Computed values

r²SCAN run on Co5Ge3 in P63/mcm, (10-11) surface, 5.6 Å film finished: work function = 4.44 eV
r²SCAN+SOC run on VRh2Pt (100) in Ama2, 8.6 Å film finished: work function = 5.24 eV
GGA-PBEsol run on YPd3Au4 (100) in Immm, 5.9 Å film finished: work function = 4.74 eV
r²SCAN run on W2Mo13 (110) in P-1, 8.4 Å film (remark: doubtful: a label or description may not fit the structure that was computed) finished: work function = 3.66 eV
optPBE-vdW run on Ta3W4Mo (110) in P4/mmm, 11.3 Å film finished: work function = 4.85 eV
r²SCAN run on TiNbSi4 (110) in F222, 4.1 Å film finished: work function = 4.10 eV
vdW-DF3-opt2 run on YPdAuIn (110) in F-43m, 7.2 Å film finished: work function = 4.04 eV
r²SCAN run on RuPdGa2 (110) in Fm-3m, 8.5 Å film finished: work function = 4.82 eV
HSE run on ZrCu3 in P63/mmc, (10-10) surface, 9.7 Å film finished: work function = 3.68 eV
DFT-LDA run on NbW4S8Se2 in Cm, sheet, 2 layers finished: work function = 5.89 eV
HSE run on FePdNi (100) in I4mm, 6.5 Å film finished: work function = 4.09 eV
HSE run on AgCu4Zn5 (110) in P4/mmm, 8.1 Å film finished: work function = 4.42 eV
DFT-LDA run on Rb4Hg2O (010) in C2/m, 10.6 Å film finished: work function = 2.27 eV
r²SCAN+D3(BJ) run on MoVSe4 in Pm, nanosheet, 2 layers finished: work function = 5.60 eV
DFT-LDA run on CoPt3Cu3 (11-20) in R3m, 4.0 Å film finished: work function = 5.15 eV
GGA-PBEsol run on SrCa2Zn3 (110) in P4/mmm, 5.2 Å film finished: work function = 2.96 eV
r²SCAN run on SrNi4P2 in P42/mnm, (001) surface, 5.2 Å film finished: work function = 3.32 eV
r²SCAN run on ZrAuGa (110) in F-43m, 17.6 Å film finished: work function = 3.97 eV
PBEsol+SOC run on Pt2PdNi6 in P42/mnm, (100) surface, 3.8 Å film finished: work function = 4.82 eV
r²SCAN run on Ni3AsS, slab model of the (010) surface, about 13 Å thick (on the ordered crystal's own axes) finished: work function = 4.83 eV
DFT-LDA run on Cu7Al3 in C2/m, (100) surface, 6.4 Å film finished: work function = 4.55 eV
r²SCAN run on Mn2CrGeN in I4/mcm, (100) surface, 5.2 Å film (remark: doubtful) finished: work function = 3.72 eV
HSE run on Heusler TaNi2Al (110), 8.4 Å film finished: work function = 4.48 eV
HSEsol run on NbNiGe (001) in I4/mmm, 12.9 Å film finished: work function = 3.30 eV
BLYP run on Ir2Co2NiAl5, slab model of the (110) surface, about 8 Å thick ({101} on the underlying tetragonal axes), with Pt for the outermost Al finished: work function = 4.48 eV
GGA-PBEsol run on Fe4Al3, slab model of the (001) surface, about 10 Å thick ({100} on the underlying cubic axes) finished: work function = 3.74 eV
r²SCAN run on Pd6InBi2 (10-10) in P-62m, 6.5 Å film finished: work function = 4.33 eV
MS0 run on Nb2Ru3Al (110) in P4/mmm, 8.8 Å film finished: work function = 4.46 eV
r²SCAN run on NaPoSe2 (001) in I41/amd, 11.9 Å film (remark: doubtful) finished: work function = 4.37 eV
GGA-PBEsol run on ScRu2Ga2 (100) in P4/mbm, 10.6 Å film finished: work function = 4.56 eV
r²SCAN run on Ta5Ru in Cmmm, (010) surface, 20.5 Å film finished: work function = 4.80 eV
r²SCAN+SOC run on Y6P5As in C2/m, (010) surface, 11.9 Å film finished: work function = 3.76 eV